{"compound": "amorphous Ga2O3", "system": "O atom (neighbours Ga at 1.85 Å (which has 4 O), Ga at 1.92 Å (5 O), Ga at 1.95 Å (5 O)), defect-free, quenched sample 8, 1 eV broadening, energy scale calibrated to ZnO's measured peak", "method": "r2SCAN with a full core hole", "remark": "such values missed their lab check; a learned potential made the glass", "O K-edge absorption onset at a cross section of 0.25 Mb [eV]": 532.71, "normalized first moment of the O K-edge XAS spectrum over 528–548 eV [eV]": 538.91, "location of the 1st of 3 maxima in the O K-edge absorption cross-section [eV]": 535.5, "photon energy of O K-edge absorption peak 2 of 3 [eV]": 540.1, "O K-edge XAS peak energy E_peak (3rd of 3) [eV]": 542.3}